single adatom of Co on Ru(0001) with one quarter of its top-layer sites taken by W by transition-state theory on r²SCAN+rVV10 (remark: not checked against measurements; the added element's arrangement is assumed) => rate per path of hopping in the easiest direction (25 °C) 8e+07 s⁻¹, rate per path of hopping in the easiest direction (100 °C) 6.4e+08 s⁻¹, rate per path of hopping in the easiest direction (250 °C) 7e+09 s⁻¹, rate per path of hopping in the easiest direction (400 °C) 2.6e+10 s⁻¹
non-crystalline In-Zn oxide of metal composition In:Zn = 1:2, In atom (bonded to 6 O; 2.71 Å from the defect) at interstitial H (charge -1; as a hydroxyl; nearest metals Zn at 2.2 Å, Zn at 2.2 Å, Zn at 2.6 Å, In at 2.7 Å and In at 2.9 Å) by r²SCAN (remark: not checked against measurements; a learned potential made the glass; it may ionize in a larger cell; metals trap two of the electrons, and in HSE06 such forms are almost never as stable as charge +1; without the cell's charged background, about 0.2 eV higher per unit of positive charge; with the core hole its sign may differ) => initial-state In 1s binding-energy shift (relative to its element's mean in the defect-free film) 0.40 eV, initial-state In 1s binding-energy shift (relative to the same atom without the defect) 0.14 eV
a bilayer of SnSSe (S-Sn-Se from the bottom) on SnSe2 in AbC AbC stacking, sites lettered from the bottom, anions in capitals, strained to a common lattice by optB86b-vdW (remark: not checked against measurements) => calculated band gap 0.50 eV
amorphous In-Ga-Zn oxide (In:Ga:Zn = 3:1:2), In atom (with a share of the trapped electrons; neighbours O at 2.13, 2.17, 2.23 and 2.39 Å; nearest metal Zn at 3.05 Å; 1.87 Å from the defect) at an O vacancy (charge 0; the missing O was bonded to 3 In; nearest metals In at 1.9 Å, In at 1.9 Å, In at 2.3 Å, Zn at 3.5 Å and Zn at 3.5 Å) by HSE06 ΔSCF on r²SCAN geometries (remark: not checked against measurements; a learned potential made the glass) => core-level In 3d binding-energy shift (relative to its element's mean in the defect-free film) -0.22 eV
Si-terminated tetragonal WSi2(112) with 5.6 I per nm² preadsorbed plus a further adsorbed I atom, cell cross-section 1.24 nm^2 by rev-vdW-DF2 (remark: the surface itself rearranges; the layer rearranges into a higher form than its reference, and a lower one may exist; the layer has a lower arrangement that the search missed; may include a further rebuilding of the surface) => shortest bond from adsorbate I to surface Si 2.50 Å
amorphous InGaZnO_x (In/Ga/Zn molar ratio 2/1/3), Ga atom (bonded to 5 O; to 4 O without the defect; 3.65 Å from the defect) at interstitial H (charge -1; as H on metal; nearest metals Zn at 1.6 Å, Zn at 1.7 Å, Ga at 2.5 Å, Zn at 2.5 Å and Ga at 3.0 Å) by r²SCAN (remark: such values missed their lab check; a learned potential made the glass; usually not the lowest form at this charge) => quadrupole coupling C_Q of ⁷¹Ga 8.1 MHz, field-gradient asymmetry η 0.79
HfZrO4 (Pc), Al on Zr's site next to Al on Zr's site, polar orthorhombic phase, Hf and Zr in alternate (001) planes, charge -1, spin 1/2, about C1 symmetry, nucleus: Zr with 7 O at 2.04 to 2.32 Å, 3.55 Å from the atom with the most spin by HSE (remark: this charge is never the stable one; the isotropic part lacks core polarization) => axial ⁹¹Zr hyperfine coupling b (A∥ = a + 2b) -0.50 MHz
NbAl3 (I4/mmm), interstitial He, under 1 bar of He, if no compound forms by r²SCAN+rVV10 on rescaled r²SCAN geometries (remark: not checked against measurements) => log10 of the solubility in He atoms per host atom (100 °C) -59.8, log10 of the solubility in He atoms per host atom (400 °C) -36.1, log10 of the solubility in He atoms per host atom (800 °C) -25.1
Zr at the Σ3 (112)[1-10] symmetric tilt grain boundary in fcc Rh, one solute atom per 0.71 nm² by r²SCAN (remark: not checked against measurements) => free-surface segregation energy from a substitutional site in bulk Rh (negative if bound) (solute at its most stable site on either fracture surface) -0.52 eV
homogeneous gas-phase protolytic reaction between BBr3 and CH3CH2OH producing BBr2OCH2CH3 and HBr by r²SCAN-D4//ωB97X-D3(BJ) => reaction enthalpy at 298 K -81.3 kJ/mol
amorphous Ga-Zn oxide (Ga:Zn = 1:2), O atom (bonded to 2 Ga and 1 Zn; 3.80 Å from the defect) at an O vacancy with one H 2.6 Å away (charge -1; as H on metal; the missing O was bonded to 4 Zn; the metals nearest to the vacant site are Zn at 1.5 Å, Zn at 1.6 Å, Zn at 1.8 Å, Zn at 2.1 Å and Zn at 3.5 Å) by LAK on r²SCAN geometries (remark: such values missed their lab check; a learned potential made the glass; metals trap two of the electrons, and in HSE06 such forms are almost never as stable as charge +1) => quadrupole coupling C_Q of ¹⁷O 3.81 MHz
non-crystalline Ga-Zn oxide of metal composition Ga:Zn = 1:1, O atom (bonded to 1 Ga and 2 Zn; 3.34 Å from the defect) at an O vacancy (charge +2; the missing O was bonded to 1 Ga and 3 Zn; nearest metals Ga at 2.1 Å, Zn at 2.7 Å, Zn at 2.8 Å, Zn at 2.9 Å and Ga at 3.2 Å) by HSE06 on r²SCAN geometries (remark: such values missed their lab check; a learned potential made the glass; includes a lasting rearrangement of the glass) => quadrupole coupling C_Q of ¹⁷O 4.43 MHz